Calculated properties

When rhombohedral InGa₂B₂Sb₅ (R3m) is calculated with GGA-PBEsol, the G_VRH is 29.65 GPa, the Young's modulus (Voigt–Reuss–Hill average) is 76.28 GPa, the second-order elastic constant C11 is 92.54 GPa, the second-order elastic constant C12 is 41.12 GPa, the second-order elastic constant C13 is 34.97 GPa and the second-order elastic constant C33 is 133.3 GPa.

We ran GGA-PBEsol on monoclinic GaAlAs₂ (gallium aluminum arsenide) (P2/m) and found that its G_VRH is 35.98 GPa, its Young's modulus (Voigt–Reuss–Hill average) is 91.06 GPa, its VRH Poisson's ratio is 0.266, its hardness (Vickers, empirical estimate) is 5.432 GPa, its v_L (polycrystal) is 5.076 km s⁻¹ and its isotropic aggregate V_S is 2.868 km s⁻¹.

When orthorhombic intermetallic Mo₃Rh₂Cu₃ (Amm2) is calculated with PET-MAD-S 1.6 (machine-learned potential) (remark: doubtful: it relaxed to a cell whose proportions differ from the given one's by over 8%), the G_VRH is 30.33 GPa, the Young's modulus (Voigt–Reuss–Hill average) is 86.33 GPa, the VRH Poisson's ratio is 0.423, the v_L (polycrystal) is 4.702 km s⁻¹, the isotropic aggregate V_S is 1.718 km s⁻¹ and the Debye characteristic temperature from elastic data is 242.0 K.

When orthorhombic SiO₂ (Pna2₁) is calculated with r²SCAN, the G_VRH is 36.32 GPa, the Young's modulus (Voigt–Reuss–Hill average) is 65.74 GPa, the VRH Poisson's ratio is -0.095, the v_L (polycrystal) is 5.454 km s⁻¹ and the isotropic aggregate V_S is 4.021 km s⁻¹. When SiO2 (amorphous) is measured, the shear modulus is 31.4 GPa (296 K), the longitudinal speed of sound is 5968 m/s (293 K, fused silica) and the transverse speed of sound is 3764 m/s, or 3.764 km/s (293 K). When SiO2 (amorphous, fused quartz) is measured, the Young's modulus is 70 GPa. When SiO2 (amorphous, vitreous) is measured, the Poisson's ratio is 0.17 (298 K).

When orthorhombic intermetallic Ca₂NiPtGa (Imm2) is calculated with MACE-MPA-0 (machine-learned potential), the G_VRH is 32.92 GPa, the Young's modulus (Voigt–Reuss–Hill average) is 83.80 GPa, the VRH Poisson's ratio is 0.273, the v_L (polycrystal) is 4.031 km s⁻¹, the isotropic aggregate V_S is 2.252 km s⁻¹ and the Debye characteristic temperature from elastic data is 272.1 K.

When Ga8PAs5Sb2 (R3m) is calculated with GGA-PBEsol, the G_VRH is 37.79 GPa, the Young's modulus (Voigt–Reuss–Hill average) is 94.80 GPa, the second-order elastic constant C11 is 119.0 GPa, the second-order elastic constant C12 is 40.85 GPa, the second-order elastic constant C13 is 31.79 GPa and the second-order elastic constant C33 is 132.0 GPa.

We ran PET-OMAD-S+D3(BJ) (machine-learned potential) on triclinic Mg₄Cd₂Te₃S₃ (P1) and found that its G_VRH is 13.49 GPa, its Young's modulus (Voigt–Reuss–Hill average) is 37.08 GPa, its VRH Poisson's ratio is 0.374, its v_L (polycrystal) is 4.040 km s⁻¹, its isotropic aggregate V_S is 1.814 km s⁻¹ and its Debye characteristic temperature from elastic data is 203.0 K.

When orthorhombic intermetallic Ti₅Cr (Cmmm) is calculated with PET-OMat-S (machine-learned potential), the G_VRH is 36.01 GPa, the Young's modulus (Voigt–Reuss–Hill average) is 97.35 GPa, the VRH Poisson's ratio is 0.352, the v_L (polycrystal) is 5.628 km s⁻¹, the isotropic aggregate V_S is 2.691 km s⁻¹ and the Debye characteristic temperature from elastic data is 356.0 K.

We ran Stillinger-Weber (force field) on orthorhombic CdHg₃SeTe₃ (Amm2) and found that its G_VRH is 17.04 GPa, its Young's modulus (Voigt–Reuss–Hill average) is 45.35 GPa, its VRH Poisson's ratio is 0.331, its v_L (polycrystal) is 2.983 km s⁻¹, its isotropic aggregate V_S is 1.500 km s⁻¹ and its Debye characteristic temperature from elastic data is 157.3 K.

When hexagonal RbLuO₂ (rubidium lutetium oxide) (P6₃/mmc) is calculated with GGA-PBEsol, the G_VRH is 54.06 GPa, the Young's modulus (Voigt–Reuss–Hill average) is 135.6 GPa, the second-order elastic constant C11 is 200.9 GPa, the second-order elastic constant C12 is 55.80 GPa and the second-order elastic constant C13 is 36.68 GPa.

We ran MACE-MPA-0 (machine-learned potential) on triclinic Cd₃As₂O₈ (P1̄) and found that its G_VRH is 18.97 GPa, its Young's modulus (Voigt–Reuss–Hill average) is 50.84 GPa, its VRH Poisson's ratio is 0.340, its v_L (polycrystal) is 3.911 km s⁻¹, its isotropic aggregate V_S is 1.926 km s⁻¹ and its Debye characteristic temperature from elastic data is 259.0 K.

When In5As4Sb (I-4) is calculated with GFN1-xTB (tight binding), the G_VRH is 11.81 GPa, the Young's modulus (Voigt–Reuss–Hill average) is 32.81 GPa, the second-order elastic constant C11 is 61.95 GPa, the second-order elastic constant C12 is 40.94 GPa, the second-order elastic constant C13 is 44.17 GPa and the second-order elastic constant C33 is 59.51 GPa.

We ran MACE-MPA-0 (machine-learned potential) on NbMo7 (Im-3m) and found that its G_VRH is 107.4 GPa, its Young's modulus (Voigt–Reuss–Hill average) is 287.5 GPa, its second-order elastic constant C11 is 517.2 GPa, its second-order elastic constant C12 is 187.3 GPa, its second-order elastic constant C44 is 80.03 GPa and its VRH Poisson's ratio is 0.339.

We ran PET-OMAD-S (machine-learned potential) on triclinic Mg₃BeP₂N₆ (P1) and found that its G_VRH is 94.20 GPa, its Young's modulus (Voigt–Reuss–Hill average) is 238.2 GPa, its ω_max(Γ) of the simulation cell is 1049 cm-1, its alloy formation enthalpy from the Cmc21 parent compounds Mg₂PN₃ and Be₂PN₃ is 36.57 meV atom⁻¹, its VRH Poisson's ratio is 0.265 and its v_L (polycrystal) is 9.694 km s⁻¹.

When trigonal Cd₂HgZnSe₄ (cadmium mercury zinc selenide) (P3m1) is calculated with GGA-PBEsol, the G_VRH is 16.56 GPa, the Young's modulus (Voigt–Reuss–Hill average) is 45.05 GPa, the second-order elastic constant C11 is 74.57 GPa, the second-order elastic constant C12 is 43.71 GPa, the second-order elastic constant C13 is 38.51 GPa and the second-order elastic constant C33 is 92.34 GPa.

We ran GGA-PBEsol on triclinic BiSbNb₂O₈ (P1̄) and found that its G_VRH is 45.68 GPa, its Young's modulus (Voigt–Reuss–Hill average) is 113.8 GPa, its ω_max(Γ) of the simulation cell is 871.5 cm-1, its alloy formation enthalpy from the P1̄ parent compounds BiNbO₄ and SbNbO₄ is -4.855 meV atom⁻¹, its VRH Poisson's ratio is 0.245 and its v_L (polycrystal) is 4.528 km s⁻¹.

We ran GGA-PBEsol on rhombohedral Ca₂BN₂Cl (R3̄m) and found that its G_VRH is 23.16 GPa, its Young's modulus (Voigt–Reuss–Hill average) is 61.61 GPa, its second-order elastic constant C11 is 102.3 GPa, its second-order elastic constant C12 is 45.95 GPa and its second-order elastic constant C13 is 36.07 GPa.

We ran PET-OMat-S (machine-learned potential) on orthorhombic intermetallic Co₄Ni (Immm) and found that its G_VRH is 95.96 GPa, its Young's modulus (Voigt–Reuss–Hill average) is 242.2 GPa, its VRH Poisson's ratio is 0.262, its v_L (polycrystal) is 5.743 km s⁻¹, its isotropic aggregate V_S is 3.260 km s⁻¹ and its Debye characteristic temperature from elastic data is 487.8 K.

We ran GGA-PBEsol on tetragonal Rb₅NaO₂Te (P4/mmm) and found that its G_VRH is 7.29 GPa, its Young's modulus (Voigt–Reuss–Hill average) is 19.37 GPa, its second-order elastic constant C11 is 33.00 GPa, its second-order elastic constant C12 is 8.32 GPa, its second-order elastic constant C13 is 14.48 GPa and its second-order elastic constant C33 is 28.87 GPa.

We ran SevenNet-0+D3(BJ) (machine-learned potential) on GeSbSe3 (R-3) and found that its G_VRH is 9.76 GPa, its Young's modulus (Voigt–Reuss–Hill average) is 25.48 GPa, its second-order elastic constant C11 is 53.16 GPa, its second-order elastic constant C12 is 24.50 GPa, its second-order elastic constant C13 is 14.40 GPa and its second-order elastic constant C33 is 18.76 GPa.

We ran PET-MAD-S 1.6 (machine-learned potential) on orthorhombic BaN₆ (barium nitride) (Fddd) and found that its G_VRH is 13.78 GPa, its Young's modulus (Voigt–Reuss–Hill average) is 36.40 GPa, its VRH Poisson's ratio is 0.321, its v_L (polycrystal) is 4.153 km s⁻¹, its isotropic aggregate V_S is 2.133 km s⁻¹ and its Debye characteristic temperature from elastic data is 274.8 K.

When tetragonal In₂Ga₃Sb₅ (indium gallium antimonide) (I4̄m2) is calculated with PET-MAD-S 1.6+D3(BJ) (machine-learned potential), the G_VRH is 24.38 GPa, the Young's modulus (Voigt–Reuss–Hill average) is 62.34 GPa, the second-order elastic constant C11 is 83.71 GPa, the second-order elastic constant C12 is 19.62 GPa, the second-order elastic constant C13 is 36.43 GPa and the second-order elastic constant C33 is 69.43 GPa.

We ran PET-MAD-S 1.6 (machine-learned potential) on orthorhombic intermetallic Mo₃Rh₅ (Amm2) and found that its G_VRH is 112.3 GPa, its Young's modulus (Voigt–Reuss–Hill average) is 289.6 GPa, its VRH Poisson's ratio is 0.290, its v_L (polycrystal) is 5.705 km s⁻¹, its isotropic aggregate V_S is 3.104 km s⁻¹ and its Debye characteristic temperature from elastic data is 424.8 K.

We ran GGA-PBEsol on monoclinic CaNb₂O₆ (calcium niobium oxide) (C2/m) and found that its G_VRH is 49.64 GPa, its Young's modulus (Voigt–Reuss–Hill average) is 127.8 GPa, its VRH Poisson's ratio is 0.287, its v_L (polycrystal) is 6.177 km s⁻¹ and its isotropic aggregate V_S is 3.375 km s⁻¹.